Calculated properties

formula & space group & theory & remark & E$_{form}$ [eV per atom] \\
\hline
BaZn2Al & R3m & DFT-r2SCAN & - & -0.2 \\
silver tin telluride (Ag$_2$SnTe$_3$) & Fdd2 & DFT-r2SCAN & - & -0.2 \\
AcAt3 & P63/m & r2SCAN+SOC & doubtful: it includes the strain energy of another functional's geometry & -1.4 \\
La$_6$As$_3$Bi$_2$Sb & C2/m & SevenNet-l3i5 (machine-learned potential) & - & -1.3 \\
Mn-Ni compound Mn$_3$Ni$_2$ & P4/mmm & AM05 & doubtful: it includes the strain energy of another functional's geometry & 0.2 \\
In$_3$Al$_2$B$_3$P$_8$ & P222 & DFT-PBEsol & - & -0.1 \\
Zr-Rh-Ga compound Zr$_4$RhGa & I422 & DFT-HSE06 & doubtful: it includes the strain energy of another functional's geometry & -0.6 \\
Ta-W-Mo compound Ta$_3$W$_3$Mo & R3m & DFT-PBEsol & - & -0.1 \\
Hf2TiAl3 & P63/mmc & DFT-r2SCAN & - & -0.4 \\
Zr$_6$CN$_2$ & P$\bar{3}$1m & SOGGA & doubtful: it includes the strain energy of another functional's geometry & -1.1 \\
BaAl2B2O7 & R32 & DFT-r2SCAN & - & -3.1 \\
Ti4PdS8 & I-4m2 & TM & doubtful: it includes the strain energy of another functional's geometry & -1.3 \\
Hf3Zn3N & Fd-3m & PET-OMat-S (machine-learned potential) & - & -0.7 \\
hafnium titanium tantalum nitride (HfTi$_2$TaN$_4$) & P3m1 & PET-MAD-S 1.6 (machine-learned potential) & - & -1.8 \\
PtGeTe & Pca2$_1$ & TPSS & doubtful: it includes the strain energy of another functional's geometry & -0.4 \\
Ti-Pd-Zn compound Ti$_4$Pd$_4$Zn & I4/mmm & DFT-HSE06 & doubtful: it includes the strain energy of another functional's geometry & -0.5 \\
hafnium nickel germanide (Hf$_8$NiGe$_3$) & P422 & DFT-PBEsol & - & -0.6 \\
Y-Ni-Pt-Ag compound Y$_3$NiPtAg$_3$ & P$\bar{6}$2c & TM & doubtful: it includes the strain energy of another functional's geometry & -0.4 \\
Ga$_2$Al$_3$As$_2$Sb$_3$ & R3m & DFT-PBEsol & - & -0.2 \\
CoS$_2$Cl$_2$ & C2/m & r2SCAN+rVV10 & - & -0.6 \\
lanthanum ruthenium germanide (LaRu$_2$Ge$_2$) & I4/mmm & r2SCAN+SOC & - & -0.7 \\
Pd2CoCuIn8 & I4/mmm & MS-B86bl & - & -0.2 \\
TaNbNi2Al4 & Cm & r2SCAN+rVV10 & - & -0.2 \\
magnesium rhodium tin germanide (Mg$_4$Rh$_2$SnGe) & P$\bar{6}$m2 & DFT-PBEsol & - & -0.5 \\